Computed values

[r²SCAN] KAsSeTe in No. 160: formation energy from the elements = -0.54 eV/atom